{"compound": "NaTaO₂", "space_group": "P6₃/mmc", "method": "r2SCAN shifted to the HSE06 gap", "zero-frequency electronic refractive index": 2.59, "optical permittivity ε_opt": 6.70, "index of refraction at 589 nm": 2.86, "long-wavelength Δn": 0.823, "birefringence at a wavelength of 589 nm": 1.129, "photon energy hν at the 1 per micron onset of direct absorption [eV]": 2.59}
{"compound": "B19 AuCd", "space_group": "Pmma", "method": "r²SCAN", "interband part of Im ε(ω) at a photon energy of 3 eV": 3.6, "interband part of Im ε(ω) at a photon energy of 5 eV": 3.1}
{"compound": "ScTiAu₄Ga₂", "space_group": "P4/mmm", "method": "r²SCAN", "interband part of Im ε(ω) at a photon energy of 0.5 eV": 34, "interband part of Im ε(ω) at a photon energy of 0.75 eV": 33, "interband part of Im ε(ω) at a photon energy of 1 eV": 47, "interband part of Im ε(ω) at a photon energy of 1.25 eV": 44, "interband part of Im ε(ω) at a photon energy of 1.5 eV": 34, "interband part of Im ε(ω) at a photon energy of 2 eV": 18}
{"compound": "Ti₈C₄ON₃", "space_group": "R3̄m", "method": "r²SCAN", "modulus of the nitrogen nuclear quadrupole coupling e²Qq/h [MHz]": 0.150, "highest pure quadrupole resonance frequency of nitrogen [MHz]": 0.133}